First-principles data

HSE06 on r2SCAN geometries predicts that a Zn atom (bonded to 4 O; 3.98 Å from the defect) at interstitial H (charge -1; as H on metal; nearest metals Zn at 1.6 Å, Zn at 1.7 Å, Zn at 2.9 Å, Ga at 3.2 Å and In at 3.5 Å) in amorphous indium gallium zinc oxide with an atomic ratio of In:Ga:Zn = 1:1:4 (remark: such values missed their lab check; a learned potential made the glass; usually not the lowest form at this charge; includes a lasting rearrangement of the glass) has a quadrupole coupling C_Q of ⁶⁷Zn of 24.6 MHz.
HSE06 on r2SCAN geometries gives a Zn atom (bonded to 4 O; 3.06 Å from the defect) at interstitial H (charge +1; as a hydroxyl; nearest metals Zn at 2.5 Å, Zn at 2.6 Å, In at 2.7 Å, In at 2.8 Å and Ga at 2.9 Å) in amorphous indium gallium zinc oxide with an atomic ratio of In:Ga:Zn = 1:1:2 (remark: such values missed their lab check; a learned potential made the glass; includes a lasting rearrangement of the glass) a quadrupole coupling C_Q of ⁶⁷Zn of 21.4 MHz.